Simulation summary

corundum (alumina), P_O, charge 0, spin 1/2, about C2 symmetry, nucleus: Al with 5 O at 1.78 to 2.12 Å and 1 P at 2.12 Å, 2.12 Å from the atom with the most spin, mean of 2 alike; HSE06 (remark: the isotropic part lacks core polarization); ²⁷Al Fermi contact coupling A_iso -22.7 MHz; axial part b of the aluminum-27 hyperfine interaction (A∥ = A_iso + 2b) 1.06 MHz
w-aluminum nitride, N_Al, charge -2, spin 1, about Cs symmetry, nucleus: Al with 4 N at 1.81 to 1.96 Å, 2.41 Å from the atom with the most spin; r²SCAN on HSE06 geometries (remark: the isotropic part lacks core polarization); ²⁷Al Fermi contact coupling A_iso -3.29 MHz; axial part b of the aluminum-27 hyperfine interaction (A∥ = A_iso + 2b) 1.58 MHz